DFT results

## MgSeO4 (Pnma, no. 62), P replacing O (P_O) (site 3 of 3), sublattice concentration 1/32
LDA results
remark: doubtful
theoretical widest gap near the Fermi level: 1.268 eV